| Crystal | Space group | Functional | Result |
|---|---|---|---|
| trigonal calcium selenate (CaSeO<sub>4</sub>) | P3<sub>1</sub>21 | DFT (r2SCAN) | theoretical E<sub>g</sub> (direct) 4.86 eV |
| tetragonal Be<sub>5</sub>SiB<sub>2</sub>C | I-4m2 | hybrid DFT (HSE06) | theoretical E<sub>g</sub> (direct) 1.47 eV |
| rhombohedral GaGe<sub>2</sub>As | R3m | hybrid DFT (HSE06) | theoretical E<sub>g</sub> (direct) 1.02 eV |
| monoclinic Y<sub>2</sub>NiSiO<sub>6</sub> | P2<sub>1</sub>/c | hybrid DFT (HSE06) | theoretical E<sub>g</sub> (direct) 5.39 eV; density 5.81 g/cm^3 |